- (0001) surface of β-Si$_3$N$_4$ bearing 6.0 OH and 6.0 NH per nm², recoil ejection of OH from the surface, kick along the outward normal to the group OH as a whole, which has 1 O-Si bond to the surface and whose O is outermost, 1.50 nm² cell at 0 K, one trajectory after a recoil of 7.048 eV: r²SCAN molecular dynamics normal kinetic energy of OH at 6.14 fs 5.54 eV, normal kinetic energy of OH at 12.84 fs 3.63 eV, normal kinetic energy of OH at 22.07 fs 1.97 eV, normal kinetic energy of OH at 35.57 fs 0.99 eV, normal kinetic energy of OH at 52.07 fs 0.63 eV
- α-quartz silica (#154), P on the O site, charge +1, spin 1, about C1 symmetry, nucleus: O with 2 Si at 1.59 to 1.64 Å, 3.09 Å from the atom with the most spin: HSE06 (remark: the ground state is unsure) isotropic ¹⁷O hyperfine constant A$_{iso}$ -9.48 MHz, ¹⁷O anisotropic hfi parameter (A∥ − a)/2 -3.64 MHz, electric quadrupole interaction constant eQV_zz/h of O-17 -5.22 MHz, asymmetry parameter η 0.02, ∫(ρ↑ − ρ↓) dV over the atom's Voronoi cell 0.047 electrons, l = 0 projected spin population in the atom's PAW sphere 0.002 electrons
- aqueous cleavage of the In-O bond of In(OH)2(H2O)-OZn(OH)(H2O)2 (a cluster model of an oxide of In, Ga, Zn or Sn, such as IGZO or ITO) by HF, 3 extra explicit H2O, [etchant] = 1 M, incoming ligand coordinates to the metal first: LC-ωPBE-D3(BJ)/SMD//B3LYP-D4 (remark: this method missed its lab check; includes the metal's uptake of water; the metal may hold too few waters; forms with a further bridge, which can be much lower, were left out) ΔG$_{PC}$ relative to isolated reactants (T = 25 °C) -14.8 kJ/mol
- scission of SiCl2CH2CHCH2* into SiClCH2CHCH2* and Cl* on the (011) face of IrSi terminated by Si (axes b < a < c): optB88-vdW//rev-vdW-DF2 (remark: not checked against measurements) ΔE$_{rxn}$ (species adsorbed separately) -0.39 eV